## Hf_Nb defect 4.6 Å below the Nb(110) surface
rev-vdW-DF2 results
height of Hf above the clean surface's top atoms: -4.54 Å
displacement of Hf from the lattice site: 0.04 Å
distance from Hf to the nearest Nb: 2.90 Å
Bader charge of Hf: 0.63 e
largest displacement of a host atom: 0.09 Å

## one Hf atom filling a single Si vacancy 3.0 Å beneath the Co/Si-terminated (100) facet of CoSi
rev-vdW-DF2 results
height of Hf above the clean surface's top atoms: -2.85 Å
displacement of Hf from the lattice site: 0.13 Å
distance from Hf to the nearest Co: 2.46 Å
distance from Hf to the nearest Si: 2.71 Å
Bader charge of Hf: 1.35 e
largest displacement of a host atom: 0.34 Å

## Hf_Al in CoAl(110) (top surface layer, Al/Co-terminated)
rev-vdW-DF2 results
height of Hf above the clean surface's top atoms: 0.15 Å
displacement of Hf from the lattice site: 0.15 Å
distance from Hf to the nearest Co: 2.53 Å
distance from Hf to the nearest Al: 2.90 Å
Bader charge of Hf: 1.19 e
largest displacement of a host atom: 0.09 Å

## Hf_Cu defect 3.7 Å below the Cu(110) surface
rev-vdW-DF2 results
height of Hf above the clean surface's top atoms: -3.64 Å
displacement of Hf from the lattice site: 0.10 Å
distance from Hf to the nearest Cu: 2.60 Å
Bader charge of Hf: 1.37 e
largest displacement of a host atom: 0.20 Å

## single Hf_Al defect 1.1 Å beneath the Al-terminated Al$_3$Ti(110) surface
rev-vdW-DF2 results
height of Hf above the clean surface's top atoms: -1.24 Å
displacement of Hf from the lattice site: 0.14 Å
distance from Hf to the nearest Ti: 2.77 Å
distance from Hf to the nearest Al: 2.85 Å
Bader charge of Hf: 0.39 e
largest displacement of a host atom: 0.11 Å

## one hafnium atom incorporated on the molybdenum sublattice of tetragonal MoSi$_2$ at 3.1 Å below the silicon-terminated (112) face
rev-vdW-DF2 results
height of Hf above the clean surface's top atoms: -2.87 Å
displacement of Hf from the lattice site: 0.20 Å
distance from Hf to the nearest Si: 2.68 Å
distance from Hf to the nearest Mo: 3.07 Å
Bader charge of Hf: 1.20 e
largest displacement of a host atom: 0.55 Å

## Hf_W defect 2.2 Å below the W(110) surface
rev-vdW-DF2 results
height of Hf above the clean surface's top atoms: -2.16 Å
displacement of Hf from the lattice site: 0.00 Å
distance from Hf to the nearest W: 2.76 Å
Bader charge of Hf: 1.10 e
largest displacement of a host atom: 0.08 Å

## Hf substituting for one Ni atom at a depth of 0.5 Å in Ni/Si-terminated NiSi(111), lattice constants ordered b < a < c
rev-vdW-DF2 results
remark: metastable, as a structure with a displaced host atom lies lower
height of Hf above the clean surface's top atoms: -0.24 Å
displacement of Hf from the lattice site: 0.49 Å
distance from Hf to the nearest Si: 2.66 Å
distance from Hf to the nearest Ni: 2.72 Å
Bader charge of Hf: 1.42 e
largest displacement of a host atom: 0.87 Å

## Hf in place of one Co atom in the top plane of the ferromagnetic Co(0001) surface
rev-vdW-DF2 results
height of Hf above the clean surface's top atoms: 0.46 Å
displacement of Hf from the lattice site: 0.46 Å
distance from Hf to the nearest Co: 2.58 Å
Bader charge of Hf: 1.20 e
change in the slab's magnetic moment: -4.3 μB
largest displacement of a host atom: 0.06 Å

## one Hf atom filling a single Ir vacancy 0.3 Å beneath the Al/Ir-terminated (110) facet of IrAl
rev-vdW-DF2 results
height of Hf above the clean surface's top atoms: -0.02 Å
displacement of Hf from the lattice site: 0.23 Å
distance from Hf to the nearest Ir: 2.68 Å
distance from Hf to the nearest Al: 2.82 Å
Bader charge of Hf: 1.29 e
largest displacement of a host atom: 0.34 Å

## Hf in place of one Sc atom 4.9 Å below the Al/Sc-terminated Al3Sc(111) surface
rev-vdW-DF2 results
height of Hf above the clean surface's top atoms: -4.92 Å
displacement of Hf from the lattice site: 0.01 Å
distance from Hf to the nearest Al: 2.89 Å
Bader charge of Hf: 0.66 e
largest displacement of a host atom: 0.02 Å

## Hf in place of one Pd atom in the top plane of the Pd(111) surface
rev-vdW-DF2 results
height of Hf above the clean surface's top atoms: -0.10 Å
displacement of Hf from the lattice site: 0.10 Å
distance from Hf to the nearest Pd: 2.66 Å
Bader charge of Hf: 1.63 e
largest displacement of a host atom: 0.05 Å